Computed values

Task: estimate the ωB97X-D3(BJ) result for the prereaction complex for the ligand exchange SiH₂F₂(g) + BH₃(g) → SiH₃F(g) + BH₂F(g) (calculated as a singlet).
Answer: distance between the B and F atoms that become bonded in the reaction 2.94 Å and boron-fluorine bond order from Mayer analysis for the bond that the reaction forms 0.00

Q: What does ωB97X-D3(BJ) give for the prereaction complex for the ligand exchange InF₃(g) + BBr₃(g) → InBrF₂(g) + BBr₂F(g) (calculated as a singlet)?
A: The distance between the B and F atoms that become bonded in the reaction is 3.96 Å and the boron-fluorine bond order from Mayer analysis for the bond that the reaction forms is 0.00.

Task: estimate the ωB97X-D3(BJ) result for the saddle point for the gas-phase AlF₃ + BBr₃ → AlBrF₂ + BBr₂F ligand-exchange reaction (S = 0 pathway, step 2 of 2).
Answer: distance between the B and F atoms that become bonded in the reaction 1.45 Å and boron-fluorine bond order from Mayer analysis for the bond that the reaction forms 0.80